Simulation summary

compound, space group, system, method, result
Cd2Zn2SeS3, C2, -, r²SCAN's bands fitted to HSE06's (with spin-orbit coupling), input bandgap (HSE06+SOC) 2.37 eV
Heusler Pd2MnGe, Fm-3m, (211) surface, r2SCAN meta-GGA, E_vac − EF 4.40 eV